Simulation summary

According to PBEsol ΔSCF on r2SCAN geometries, a nearest-neighbor Be$_{In}$–Sn$_{In}$ pair in zinc blende InP (charge 0, atom: Sn with 4 P at 2.53 to 2.55 Å, part of the defect) (remark: such values missed their lab check, which had only other elements; one k-point can split like atoms by about 0.3 eV) has a Sn 3d core-level binding energy shift relative to substitutional Sn on the In site in charge state +1 of -0.27 eV.
According to PBEsol ΔSCF on r2SCAN geometries, the point defect K$_{Sn}$ in tetragonal SnO (charge -1, atom: Sn with 4 O at 2.15 to 2.30 Å, 3.7 Å from the defect) (remark: such values missed their lab check, which had only other elements) has a Sn 3d BE shift vs. pristine crystal of -0.36 eV.